{"formula": "IrZr", "sg": "Cmcm", "case": "(021) face, terminated by IrZr over Zr", "xc": "DFT-r2SCAN", "work function [eV]": 3.65}
{"formula": "La2Co2Ga2C", "sg": "C2/m", "case": "(20-1) surface, ending in Ga over Co", "xc": "DFT-r2SCAN", "work function [eV]": 4.12}
{"formula": "Ta4Zn3", "sg": "P6/mmm", "case": "(10-11) face, terminated by 2 Zn over Ta", "xc": "DFT-r2SCAN", "work function [eV]": 4.23}
{"formula": "Sc2Ge3", "sg": "Immm", "case": "(010) surface, ending in Ge over Sc2Ge", "xc": "DFT-r2SCAN", "work function [eV]": 4.47}
{"formula": "In2ScZr", "sg": "P4/mmm", "case": "(102) face, terminated by In2ScZr over In2ScZr", "xc": "DFT-r2SCAN", "work function [eV]": 4.03}
{"formula": "Ru6Sc5W", "sg": "Cmmm", "case": "(010) face, terminated by 2 Sc over 2 Ru", "xc": "DFT-r2SCAN", "work function [eV]": 3.96}
{"formula": "Al4La2Pt3Si2", "sg": "Cmmm", "case": "(010) face, terminated by La over Si", "xc": "DFT-r2SCAN", "work function [eV]": 2.18}
{"formula": "AlCTi3", "sg": "Cmcm", "case": "(010) face, terminated by a half layer of Al over 2 Ti", "xc": "DFT-r2SCAN", "work function [eV]": 4.07}
{"formula": "Ni3Ir2", "sg": "R-3m", "case": "(10-11) surface, ending in half a plane of Ni over Ni and Ir", "xc": "DFT-r2SCAN", "work function [eV]": 4.90}
{"formula": "AgAu4Mg", "sg": "C2/m", "case": "(010) face, terminated by 2 Au over MgAg", "xc": "DFT-r2SCAN", "work function [eV]": 4.76}
{"formula": "Rh2Si2Y", "sg": "I4/mmm", "case": "(001) face, terminated by Si over 2 Rh", "xc": "DFT-r2SCAN", "work function [eV]": 4.69}
{"formula": "Au2BaSb2", "sg": "P21/m", "case": "(11-2) face, terminated by Au over Sb", "xc": "r2SCAN+rVV10", "work function [eV]": 4.00}